Calculated properties

With DFT (r2SCAN), we obtain for YPtGa6 [P4/mmm] a bulk modulus K of 95 GPa.
With DFT (r2SCAN), we obtain for LiTlO2 [I4_1/amd] a bulk modulus K of 86 GPa.